Simulation summary

Calculations on lithium metaborate (#9) with r2SCAN for the defects, against the other code's G0W0 band edges yield a p-type limit of EF − EV(G0W0) of 2.45 eV and an n-type doping limit below the G0W0 CBM of 5.12 eV.